Calculated properties

BaZrNb₂O₈ (space group P-3m1) was studied in MACE-MPA-0 (machine-learned potential), where its stiffness matrix element C44 equals 16.56 GPa, its ν_VRH equals 0.366, its aggregate compressional wave velocity VP equals 4.746 km s⁻¹, its aggregate shear-wave velocity VS equals 2.184 km s⁻¹ and its ΘD (elastic) equals 274.5 K.

Within GGA-PBEsol, a neutral C-on-Si antisite in V2CSi (space group P63/mmc) (32-atom cell) is found to have a D(E) averaged from about 0.4 eV below to about 0.4 eV above EF of 0.613 states/eV per atom.